Computed values

| compound | case | method | remark | shortest O-Cu distance [Å] | mean Bader charge of the O solute atoms [e] | mean Voronoi volume of the O solute atoms [Å³] |
|---|---|---|---|---|---|---|
| O at the asymmetric 52.2° grain boundary (3 -4 0)/(2 -11 10) (Σ75) in fcc Cu | lowest arrangement found, 8.34 solute atoms per nm² | DFT-r2SCAN | a lower structure may exist | 1.85 | -1.11 | 9.9 |